alpha-aluminium oxide (space group R-3c), vacancy–hafnium defect pair (Va_Al–Hf_Al), charge +1, spin 3/2, about C1 symmetry, nucleus: O with 3 Al at 1.84 to 2.00 Å, 3.06 Å from the atom with the most spin | HSE06 (remark: the ground state is unsure) | ¹⁷O Fermi contact term -16.5 MHz | anisotropic ¹⁷O hyperfine coupling constant b (A∥ = a + 2b) -38.6 MHz | ¹⁷O quadrupolar coupling constant CQ -11.9 MHz | asymmetry of the EFG tensor 0.29 | spin-up minus spin-down electron count in the atom's Voronoi cell 0.739 electrons | integrated s spin density inside the atomic PAW sphere 0.012 electrons